With WC, we obtain for tetragonal Ca3Fe2O5Br2 (I4/mmm) (at the lattice parameters of Ca3Fe2O5Cl2) a density of states N(E) averaged over approximately E_F ± 0.4 eV of 0.327 states/eV per atom, a spin polarization around the Fermi energy of -21.95 % and a highest spin magnetic moment among all atomic sites of 3.247 Bohr magnetons. With DFT-PBEsol, we obtain for FeCoPdNi (P2/m) (+0.5% biaxial strain in the (001) plane) a calculated band gap of 0.00 eV. Calculations on monoclinic HfZrSeO5 (Pm) with rev-vdW-DF2 yield an atomic volume of 13.4 Å^3/atom. Calculations on cubic MnNi7 (Fm-3m) with DFT (LDA) yield a net spin moment of 0.88 μ_B/atom. Calculations on monoclinic SrLi2Y3S6 (C2/m) with DFT-PBEsol yield a density of states N(E) averaged over approximately E_F ± 0.4 eV of 0.224 states/eV per atom, a G_H of 36.91 GPa, a Young's modulus (Voigt–Reuss–Hill average) of 91.63 GPa, a Poisson's ratio (Voigt–Reuss–Hill average) of 0.241, a longitudinal sound speed in the polycrystalline material of 5.433 km/s and an isotropic aggregate V_S of 3.173 km/s. Calculations on hexagonal Mg3Y3RhCuZn (P-62m) with PET-OMat-S (machine-learned potential) yield a compression modulus of 58 GPa. Calculations on InAl3N2P2 (P3m1) with PET-OMat-S (machine-learned potential) yield an atomic volume of 16.3 Å^3/atom. Calculations on trigonal Sn2PtS3Se3 (P3m1) (+1% [1-100] uniaxial strain) with HSE06+D3 yield a mean lateral strain ε_lat of -0.334 %.